Simulation summary

According to HSE06 ΔSCF on r2SCAN+rVV10 geometries, an F atom (bonded to C, and to Al of the surface) of intact adsorbed CHF3 on a-Al$_{2}$O$_{3}$ (7.2 F/nm²) (surface coverage 0.90 nm⁻²) (remark: not checked against measurements; one small patch, and a learned potential made the glass; the surface is metastable, as it has a lower form) has a F 1s core-level shift with respect to C-bound F in gaseous CHF$_{3}$ of 0.36 eV.

At the PBEsol ΔSCF on r2SCAN+rVV10 geometries level, an F atom (bonded to Si; one of 2 alike) of intact adsorbed SiF2 on clean (0001) surface of ruthenium (surface coverage 0.99 nm⁻²) (remark: not checked against measurements) shows a F 1s binding energy plus the adsorbate-free surface's work function minus the 1s binding energy of F bonded to Si in gaseous SiF$_{2}$ of -2.93 eV.

At the r2SCAN ΔSCF on r2SCAN+rVV10 geometries level, an F atom (bonded to Hf of the surface; accepting an H bond from O) of reacted HF (split into F (on Hf) and H (on O)) on amorphous HfO$_{2}$ with a surface OH density of 6.7 nm⁻² (surface coverage 0.84 nm⁻²) (remark: not checked against measurements; one small patch, and a learned potential made the glass; other products may be lower) shows a F 1s core-level shift with respect to H-bound F in gaseous HF of -5.55 eV, an initial-state contribution to the fluorine 1s chemical shift from fluorine bonded to hydrogen in HF vapour of -1.92 eV and a screening contribution to the F 1s binding energy shift with respect to F bound to H in gaseous HF of -3.63 eV.

At the HSE06 ΔSCF on r2SCAN+rVV10 geometries level, an F atom (in a molecule with no bond to the surface; bonded to C; one of 6 alike) of intact adsorbed hexafluoroacetylacetone (enol) on amorphous SiO$_{2}$ with a surface OH density of 4.1 nm⁻² (surface coverage 0.69 nm⁻²) (remark: not checked against measurements; one small patch, and a learned potential made the glass; the surface is metastable, as it has a lower form) shows a ΔE$_{B}$(F 1s) vs. Hhfac(g) (F bound to C, 1.34 Å from its heavy neighbor) of -0.69 eV.

At the r2SCAN ΔSCF on r2SCAN+rVV10 geometries level, an F atom (in F4S, which has no bond to the surface; bonded to S; one of 2 alike) of reacted SF6 (split into F4S (with no bond to the surface) and 2 × F (on Si)) on OH/H-terminated Si(100)-(2×1) (one of each per dimer, all OH on the same side of the dimer row) (surface coverage 0.85 nm⁻²) (remark: not checked against measurements; other products may be lower; less sure, as electrons probably drifted into a level that the hole pulls down) shows a F 1s core-level shift with respect to S-bound F in gaseous SF$_{6}$ of -2.15 eV and a screening contribution to the F 1s binding energy shift with respect to F bound to S in gaseous SF$_{6}$ of -2.08 eV.